Calculated properties

[r2SCAN] amorphous InGaZnO4 (cooled at 3 K/ps), In atom (bonded to 6 O; 3.71 Å from the defect) at interstitial H (charge -1; as H on metal; nearest metals In at 1.9 Å, In at 2.0 Å, Ga at 2.7 Å, Ga at 2.8 Å and Zn at 3.0 Å) (remark: such values missed their lab check, which had only other elements; a learned potential made the glass; usually not the lowest form at this charge): nuclear quadrupole interaction constant C_Q(¹¹⁵In) = -214 MHz, quadrupolar asymmetry parameter ηQ = 0.44